DFT results

KLaS4 in P4/nbm by r2SCAN -> cell volume per atom 25 Å³ per atom
Lu$_{3}$BeB$_{5}$ in P$\bar{6}$2m, No. 189 by r2SCAN -> solar absorptance α$_{s}$ (flat surface) 47 %, localised surface plasmon Q factor (−ε$_{1}$/ε$_{2}$) for 633 nm light 0.16, reflectivity at 633 nm 48 %